Simulation summary

| formula | symmetry | case | functional | remark | result |
|---|---|---|---|---|---|
| TaNbW5Mo | R3m | +0.8% biaxial strain in the (0001) plane | r²SCAN | - | average volume per atom 16.5 Å^3/atom |
| Al2InSb3 | P3m1 | - | WC | - | calculated bandgap energy 0.42 eV |
| LiPTeO6 | Imma | - | r²SCAN | - | average volume per atom 11.5 Å^3/atom |
| ordered In0.5Ga0.5P0.5As0.5 | R3m | (0001) plane strained biaxially by +0.5% | PBE | - | strain along the (0001) plane normal -0.242 % |
| NbAg | Cmmm | on the lattice of MoAg | SCAN | - | density of states within about 0.2 eV of the Fermi energy 0.639 states/eV per atom |
| Co3Mn | Pm-3m | - | PBEsol | - | volumetric mass density 9.488 g/cm^3; nearest-neighbor distance averaged over all atoms 2.429 angstrom; a-axis length 3.436 angstrom; mean Mn-site bond distance (CN = 12) 2.429 angstrom |
| NbSiC2 | P63mc | - | PBEsol | - | volumetric mass density 4.947 g/cm^3; nearest-neighbor distance averaged over all atoms 1.954 angstrom; a-axis length 3.195 angstrom; unit cell dimension c 22.02 angstrom; mean Nb-site bond distance (CN = 4) 2.073 angstrom |
| WSSe | P3m1 | - | PET-OMAD-S+D3(BJ) (machine-learned potential) | - | average volume per atom 17.6 Å^3/atom |
| Hf2PbSrO6 | P4/mmm | same cell size and shape as SrPbTi2O6 | LDA | doubtful | directionally averaged hole effective mass (harmonic mean) 1.637 m₀ |
| Ni2PtTiSi4 | Pm | - | r²SCAN | doubtful: it includes the strain energy of another functional's geometry | formation energy from the elements -0.41 eV atom⁻¹ |
| tetragonal Tl2201 | - | (100) plane strained biaxially by +0.75% | PBE | - | net spin moment 0.00 μB/atom |
| PtHfS2Te2 | Pm | (001) plane strained biaxially by -1% | rev-vdW-DF2 | - | a-axis length 6.127 angstrom; b-axis lattice constant 3.723 angstrom; unit cell dimension c 6.261 angstrom; volumetric mass density 8.057 g/cm^3; nearest-neighbor distance averaged over all atoms 2.548 angstrom; d_min(S–first shell) 2.470 angstrom |